Simulation summary

[r2SCAN] tetragonal germanium(IV) oxide, tungsten at the germanium position, in the q = +2 charge state: distance between W and its 4 nearest O neighbours = 1.90 Å, W–O stretching force constant for the 4 nearest O neighbors = 13.3 eV/Å², d(W–O) for the 5th–6th nearest O atoms = 1.92 Å, k_stretch(W–O) for the 5th–6th nearest O = 10.2 eV/Å²